DFT results

Calculations on an O vacancy near the interface of amorphous Al2O3 on bixbyite In2O3(001) (0.0 Å into the amorphous Al2O3 from interface 2) with HISS (remark: one site in one model; the defect moves or rebonds away from this site; includes a wider rearrangement of the stack; a lower structure may be missing; the same calculation in HSE06 missed its lab check) yield an EV-referenced ε(+2/0) of bixbyite In₂O₃ of 3.29 eV.